| crystal | symmetry | case | method | remark | highest zone-center phonon frequency [cm-1] |
|---|---|---|---|---|---|
| Y<sub>2</sub>Rh<sub>3</sub>Si | R-3m, rhombohedral | - | PET-OMat-S (machine-learned potential) | without LO-TO splitting | 321 |
| MgLaScCd | F-43m | - | HSE03 | without LO-TO splitting | 210 |
| BaAuZn<sub>2</sub>Ga | Imm2, orthorhombic | at 2 GPa | PBEsol | without LO-TO splitting | 185 |
| ZrNbAlC | P-3m1 | - | SevenNet-0 (machine-learned potential) | without LO-TO splitting | 539 |
| WMnAl | I4mm, tetragonal | in the unit cell of CrMnAl | HSE06 | without LO-TO splitting | 459 |
| Ge2SSe | I41/amd | at 2 GPa | HSE06 | without LO-TO splitting | 199 |
| HfZrMoCu | F-43m | - | r2SCAN | without LO-TO splitting | 195 |
| Bi<sub>2</sub>AsN | P4/mmm, tetragonal | - | HSE06 | without LO-TO splitting | 130 |
| BaAgZn<sub>2</sub>Ga | Imm2, orthorhombic | at 3 GPa | r2SCAN | without LO-TO splitting | 187 |
| MgPt<sub>2</sub>Zn<sub>2</sub>Ga<sub>2</sub> | R-3m, rhombohedral | - | PBEsol | without LO-TO splitting | 282 |
| Fe3Se4 | Fd-3m | at 5 GPa | r2SCAN | doubtful; without LO-TO splitting | 290 |
| YSi<sub>2</sub> | P6/mmm, hexagonal | +1.2% [1-100] uniaxial strain | HSE06 | without LO-TO splitting | 451 |
| Sc<sub>2</sub>In<sub>2</sub>AlN<sub>5</sub> | R3m, rhombohedral | - | PET-OMAD-S+D3(BJ) (machine-learned potential) | without LO-TO splitting | 678 |
| A15 Cr<sub>3</sub>Si | - | under biaxial strain of -2.4% in the (110) plane | PBEsol | without LO-TO splitting | 467 |
| Ag<sub>3</sub>PS<sub>4</sub> | Pmn2<sub>1</sub>, orthorhombic | +1% equibiaxial strain in (100), other strain components zero | r2SCAN | without LO-TO splitting | 525 |
| NiPt<sub>2</sub>Au<sub>9</sub> | C2/m, monoclinic | +3% equibiaxial strain in (001), other strain components zero | r2SCAN | without LO-TO splitting | 160 |
| LiZrIrNi | F-43m, cubic | - | HSE06 | without LO-TO splitting | 412 |
| IrIn<sub>2</sub> | I4/mcm, tetragonal | - | PET-OMat-S (machine-learned potential) | without LO-TO splitting | 197 |
| MgTa2O6 | P42/mnm | -0.8% uniaxial strain along [110] | MACE-MPA-0+D3(BJ) (machine-learned potential) | without LO-TO splitting | 887 |
| VMnIrNi | Pmmm, orthorhombic | -2% [100] uniaxial strain | PBEsol | doubtful; without LO-TO splitting | 271 |
| TlLiCd<sub>3</sub>O<sub>4</sub> | Cm, monoclinic | in the unit cell of CsLiCd<sub>3</sub>O<sub>4</sub> | MACE-MPA-0 (machine-learned potential) | without LO-TO splitting | 451 |
| BaCa<sub>4</sub>Cd | P4/mmm, tetragonal | under biaxial strain of -1.5% in the (001) plane | HSEsol | without LO-TO splitting | 162 |
| CaZnSi | I4<sub>1</sub>md, tetragonal | - | SevenNet-l3i5 (machine-learned potential) | without LO-TO splitting | 317 |
| TaPt8 | I4/mmm | +1.6% uniaxial strain along [100], other dimensions held | PET-OMat-S (machine-learned potential) | without LO-TO splitting | 166 |